Calculated properties

When monoclinic FeTi2Te4 in #12 is calculated with r2SCAN, the ρ is 7.046 g cm⁻³, the average nearest-neighbor distance is 2.647 Å, the unit-cell parameter a is 13.89 Å, the b-axis lattice constant is 3.846 Å, the lattice parameter c is 6.573 Å and the lattice parameter β (conventional cell) is 117.3 deg.